| crystal | case | theory | remark | result |
|---|---|---|---|---|
| porous organosilicate glass (SiCOH) with a CH3:Si ratio of 2:3 (Si27C18O45H54 model) | one Kr atom | r2SCAN+rVV10 | not checked against measurements; the glass is a bond-switching model | incorporation energy at the lowest-energy site (relative to the isolated gas species, negative if bound, median of 5 supercells) -0.22 eV; ZPE-corrected solution energy at the most stable site (relative to the free gas, negative if bound, median of 5 cells) -0.22 eV |
| amorphous Si4O5N2 | one H2 molecule | r2SCAN on r2SCAN+rVV10 geometries | not checked against measurements; a learned potential made the glass | incorporation energy at the lowest-energy site (relative to the isolated gas species, negative if bound, median of 5 supercells) -0.03 eV |
| phosphosilicate glass with one P to eight Si (modelled as Si32P4O74) | one Cl2 molecule | r2SCAN+rVV10 | not checked against measurements; the glass is a bond-switching model | incorporation energy at the lowest-energy site (relative to the isolated gas species, negative if bound, median of 5 supercells) -0.44 eV; ZPE-corrected solution energy at the most stable site (relative to the free gas, negative if bound, median of 5 cells) -0.41 eV |
| low-density a-SiO2 | one CO2 molecule | rev-vdW-DF2 on r2SCAN+rVV10 geometries | not checked against measurements; the glass is a bond-switching model | incorporation energy at the lowest-energy site (relative to the isolated gas species, negative if bound, median of 5 supercells) -0.37 eV |
| hydrogenated amorphous silicon carbide (SiC:H) with 42% H (modelled as Si40C44H60) | one H2O molecule | rev-vdW-DF2 on r2SCAN+rVV10 geometries | not checked against measurements; the glass is a bond-switching model | incorporation energy at the lowest-energy site (relative to the isolated gas species, negative if bound, median of 5 supercells) -0.39 eV |
| C96H54 model of a-C:H at 36 at% H | one Kr atom | r2SCAN on r2SCAN+rVV10 geometries | not checked against measurements; the glass is a bond-switching model | incorporation energy at the lowest-energy site (relative to the isolated gas species, negative if bound, median of 5 supercells) 0.02 eV |
| organosilicate glass (SiCOH) with one methyl group to each Si (modelled as Si22C22O33H66) | one N2 molecule | r2SCAN on r2SCAN+rVV10 geometries | not checked against measurements; the glass is a bond-switching model | incorporation energy at the lowest-energy site (relative to the isolated gas species, negative if bound, median of 5 supercells) -0.01 eV |
| amorphous SiBCN network in which 8% of the atoms are hydrogen (simulation cell Si28B24N54C8H10) | one H2 molecule | r2SCAN on r2SCAN+rVV10 geometries | not checked against measurements; the glass is a bond-switching model; for the intact gas, which may also react with the glass | incorporation energy at the lowest-energy site (relative to the isolated gas species, negative if bound, median of 5 supercells) -0.06 eV |
| amorphous SiN:H containing 20 at.% hydrogen (modeled as Si44N62H26) | one CH4 molecule | r2SCAN on r2SCAN+rVV10 geometries | not checked against measurements; the glass is a bond-switching model | incorporation energy at the lowest-energy site (relative to the isolated gas species, negative if bound, median of 5 supercells) 0.62 eV |
| Si2N2O (amorphous) | one Ar atom | rev-vdW-DF2 on r2SCAN+rVV10 geometries | not checked against measurements; a learned potential made the glass; in some cells counted from a lower form of the glass | incorporation energy at the lowest-energy site (relative to the isolated gas species, negative if bound, median of 5 supercells) 0.35 eV |